First-principles data

Compound; Method; Remark; Result
crystalline RuTi on a-ZrO2, with 7 O/nm² at the interface; r2SCAN with HSE06 band edges; "a learned potential made the glass; doubtful"; hole barrier 3.968 eV
crystalline CuIr on amorphous Al2O3 with 4.5 O/nm² between them; r²SCAN; a learned potential made the glass; "work function of the parted electrode 5.988 eV; unrelaxed work of separation 1.740 J/m²"
BiScO3/KNb0.75Sb0.25O3 on BiScO3(001); a dielectric-dependent hybrid + SOC; -; "hole barrier from the first layer into the second 0.457 eV; calculated first layer's gap 3.488 eV; calculated second layer's gap 3.107 eV"
Si(110) grown on CuGaSe2(110); HSE06; -; valence offset (film less substrate) 0.24 eV
film of Nb3Ir on Ge(110); r²SCAN; -; interface energy 0.85 J/m²
Im-3m Nb(100) on Pmn21 Cu3PSe4(110); r2SCAN+rVV10 with HSE06 band edges; this method failed a lab check: a barrier's change between two metals on one substrate; "electron barrier 0.69 eV; hole barrier 0.38 eV"
Al(111) on PtSi(011) (MnP structure); r2SCAN+rVV10; -; spacing 1.91 Å
crystalline MoTa on a-Al2O3, with 7 O/nm² at the interface; r²SCAN; a learned potential made the glass; "work function of the parted electrode 4.955 eV; unrelaxed work of separation 1.495 J/m²"
P2/c InTaO4(110) on Fm-3m ZrO2(110); r2SCAN+rVV10 with HSE06 band edges; -; "valence offset (film less substrate) -0.57 eV; conduction offset (film less substrate) -0.21 eV"
HfC on diamond(110); r2SCAN with HSE06 band edges; this method failed its lab check; "electron barrier 4.20 eV; hole barrier 1.10 eV"
Hg0.375Mg0.625Se/Zn0.8125Cd0.125Mg0.0625Te on GaSb(001); HSE06 + SOC; -; "electron barrier from the first layer into the second 1.149 eV; hole barrier from the first layer into the second -0.926 eV; calculated first layer's gap 1.657 eV; calculated second layer's gap 1.880 eV"
Pb(111) on YVO4(110) (zircon structure); r2SCAN+rVV10; this method failed a lab check: a work of adhesion's change between two substrates; "work of separation 0.36 J/m²; work of adhesion (at most twice the metal's surface energy) 0.36 J/m²; contact angle 103 degrees"